Simulation summary

[r²SCAN] SrCaNH (Imma, orthorhombic): effective mass of electrons = 0.66 m0
[HSE06] RbNa2Au3Sb2 (R-3m, rhombohedral) (remark: doubtful): effective mass of electrons = 0.22 m0
[r²SCAN] Be2Si2AsP3 (Pm, monoclinic) (remark: doubtful: the gap is so narrow that the bands may be inverted): effective mass of electrons = 0.35 m0
[HSE06+D3] Sc2S3 (P-3m1, trigonal): effective mass of electrons = 0.64 m0
[r²SCAN] AgAuAl2O4 (C2/m, monoclinic): effective mass of electrons = 0.65 m0
[HSE06+D3] N2S3Cl2 (P21, monoclinic), freestanding sheet, 3L: effective mass of electrons = 1.02 m0
[r2SCAN+D3(BJ)] InGaSe3 (C2/m, monoclinic), freestanding sheet, 2L: effective mass of electrons = 0.20 m0
[r2SCAN-L] InGaAl4As6 (Cm, monoclinic): effective mass of electrons = 0.11 m0
[r²SCAN] Na2H2Cl3F (Pm, monoclinic): effective mass of electrons = 0.47 m0
[TM] NaLi2Nb3Rh3In3 (Imm2, orthorhombic) (remark: doubtful): effective mass of electrons = 0.28 m0
[GAM] Cs8K2Cu2O4TeS (I4/mmm, tetragonal): effective mass of electrons = 0.46 m0
[LDA] Zr2N2O (I4/mmm, tetragonal) (remark: doubtful): effective mass of electrons = 0.31 m0
[WC] CuAlSTe (Cc, monoclinic) (remark: doubtful): effective mass of electrons = 0.16 m0
[TASK] W2SeTe3 (P2/m): effective mass of electrons = 0.56 m0
[r²SCAN] Cs2GeSeTe (P21/m, monoclinic): effective mass of electrons = 0.32 m0
[PBEsol] BaSr3Cu2Si4O14 (Cm, monoclinic) (remark: doubtful: the gap is so narrow that the bands may be inverted): effective mass of electrons = 1.41 m0
[OFR2] CuInSe2 (I-42m, tetragonal): effective mass of electrons = 0.25 m0; vs expt.: CuInSe2 (I-42d): electron mass 0.09 m_e (approximate)
[mBEEF] Na2AgBi3ZrS8 (C2/m, monoclinic): effective mass of electrons = 0.26 m0
[MGGAC] MgAl2Te4 (Ama2, orthorhombic): effective mass of electrons = 0.28 m0
[rev-vdW-DF2] InSeF (C2/m, monoclinic): effective mass of electrons = 0.23 m0
[PBEsol] ordered Al2Te2.5S0.5 (Cm, monoclinic): effective mass of electrons = 0.32 m0
[HLE17] Sr2CaPbSe4 (P2/m, monoclinic): effective mass of electrons = 0.39 m0
[rVV10] W2Mo3S9Se (Cm, monoclinic), freestanding sheet, 1 ML: effective mass of electrons = 0.45 m0
[r2SCAN+D3(BJ)-ATM] ZrPt4S5Se5 (Cm): effective mass of electrons = 0.49 m0
[PBEsol] Cs3RbNa2As2 (P3m1, trigonal): effective mass of electrons = 0.13 m0
[LDA] Ca2SnTe3 (Immm): effective mass of electrons = 0.13 m0
[r²SCAN] LiBS2 (I-42d, tetragonal): effective mass of electrons = 0.42 m0
[AM05] Ge3C5 (Cm, monoclinic) (remark: doubtful): effective mass of electrons = 0.44 m0
[optPBE-vdW] CsY2TlSe4 (P-6m2, hexagonal): effective mass of electrons = 0.70 m0
[r²SCAN] RbLiWO4 (I-4, tetragonal): effective mass of electrons = 0.68 m0
[r²SCAN] K2Sn4SeS7 (P1, triclinic): effective mass of electrons = 0.78 m0
[r²SCAN] Sn2PbMg2Se2Te3 (Immm, orthorhombic) (remark: doubtful): effective mass of electrons = 0.28 m0